Computed values

Compound; Symmetry; System; Method; Remark; Result
4H-SiC; P63mc; Mg on Si's site next to interstitial C, 4H polytype, charge +1, spin 1/2, on the quasi-cubic site of Si, about Cs symmetry, nucleus: Si with 4 C at 1.87 to 1.95 Å, 3.04 Å from the atom with the most spin, mean of 2 alike; hybrid DFT (HSE06); -; "net unpaired spin inside the atomic Voronoi polyhedron 0.016 electrons; N_s↑ − N_s↓ in the atom's PAW sphere 0.002 electrons; net p-electron spin within the atom's projector augmented-wave sphere 0.005 electrons; N_d↑ − N_d↓ in the atom's PAW sphere 0.002 electrons"
surplus Ir atom in BPSG with three B and two P atoms per 14 Si atoms; -; defect charge 0, ensemble average over cells; PBEsol on r²SCAN geometries; "not checked against measurements; the glass is a bond-switching model"; E_m for migration 10 Å away from the lowest-energy site 2.42 eV
Ge(100)-(2×1), with one Cl on each dimer atom; -; one impact of a neutral 50 eV Ar atom, incident along the normal, aimed at a point 0.1 Å from the middle of the widest gap between the top atoms, on a line that passes 0.09 Å from Ge 2.6 Å below the top and 1.91 Å from Ge 4.0 Å below the top, slab at 0 K, depths below the host's highest atom, negative above it; r²SCAN molecular dynamics; one trajectory, not a mean; "kinetic energy of the target slab 0.8 fs into the simulation 0.00 eV; kinetic energy of the target slab 5 fs into the simulation 0.00 eV; kinetic energy of the target slab 9.2 fs into the simulation 0.00 eV; kinetic energy of the target slab 13.4 fs into the simulation 0.01 eV; kinetic energy of the target slab 17.6 fs into the simulation 0.04 eV; kinetic energy of the target slab 21.9 fs into the simulation 0.07 eV"
Nb4N3; I4/mmm; gallium at an interstitial site; optB86b-vdW on r²SCAN geometries; not checked against measurements; solution energy of Ga relative to bulk Ga 3.57 eV
the reaction BHN(C(CH3)(NCH3))(CH3)* → Me-amd* + BH* on Ru(10-11); -; Me-amd: N,N'-dimethylacetamidinate; harmonic transition-state theory on optB88-vdW//rev-vdW-DF2; the same calculation in rev-vdW-DF2 missed its lab check on barriers; "decadic logarithm of the forward rate coefficient in s⁻¹ at 200 °C 3.7; decadic logarithm of the forward rate coefficient in s⁻¹ at 300 °C 5.6; decadic logarithm of the forward rate coefficient in s⁻¹ at 400 °C 6.9; log10 of the reverse rate constant in s⁻¹ at 300 °C, per site at unit coverages 3.9"
ZrC; Fm-3m; Ag on C's site, rich limits set by the pure elements or spontaneous vacancies, ignoring other compounds; PBEsol on r²SCAN geometries; not checked against measurements; "heat of solution of bulk silver at the Zr-rich limit 3.36 eV; heat of solution of bulk silver at the C-rich limit 4.33 eV"
HfZrO4; Pc; carbon-for-oxygen substitution, O site, 2 Hf + 2 Zr neighbours at a mean 2.19 Å, net moment 0 μB at charge +4 and 1 μB at charge +3, metastable form at charge +4; HISS; "it has rearranged away from the named sites; such values missed their lab check"; "vertical emission energy for radiative electron capture at charge state +4 1.84 eV; vertical absorption energy for exciting an electron from the defect at charge +3 to the conduction band 5.09 eV"
a-HfO2/a-In2O3 stack; -; "O atom (bonded to 3 In at 2.04 to 2.11 Å; 2.9 Å from the defect's centre; 3.2 Å into the amorphous In2O3 from the interface) at an In vacancy with added 3 H (charge 0; 3.4 Å into the amorphous In2O3 from the interface) in a stack"; PBEsol ΔSCF on HSE06 geometries; "atoms' shifts narrowly missed their lab check; one small model of the interface; includes a wider rearrangement of the stack"; "ΔE_B(O 1s) referenced to the average line position inside the a-In2O3 layer without the defect -0.33 eV; initial-state contribution to the O 1s core-level shift relative to the mean line position inside defect-free amorphous In2O3 -0.46 eV; final-state contribution to the O 1s core-level shift relative to the mean line inside defect-free amorphous In2O3 0.13 eV"